DFT results

Formula & Symmetry & Case & Method & Remark & Result \\
\hline
BiSc$_2$SbO$_8$ & Cmmm, orthorhombic & - & DD-r2SCANH & - & calculated direct band gap 2.514 eV \\
Ru$_5$V & Cmmm, orthorhombic & - & PBEsol+DMFT & - & largest paramagnetic-state d-shell local moment at long times 0.170 μ_B; largest equal-time local magnetic moment of any d shell 1.831 μ_B; quasiparticle mass enhancement factor m*/m$_b$ 1.224 \\
Sc4PAsBi2 & P2/m & P2/m order with 46% unlike pairs & r²SCAN & - & DOS near E$_F$ (about ±0.4 eV) 0.258 states/eV per atom \\
C$_2$H$_8$FN$_4$O$_4$P & Cc, monoclinic & -1% uniaxial strain along [001] & r2SCAN+D3(BJ) & doubtful & electron effective mass m* 3.38 mₑ \\